Calculated properties

- Co4Au2Si7 (C2/m): r²SCAN plasma energy ħω_p 3.85 eV, root-mean-square Fermi velocity 4.13 ×10⁵ m/s, ρλ 15.0 ×10⁻¹⁶ Ω m², minimum plasma frequency 2.41 eV, ħω_p (max) 5.20 eV, product of bulk resistivity and mean free path (ρ0λ) along the optimal axis 9.07 ×10⁻¹⁶ Ω m²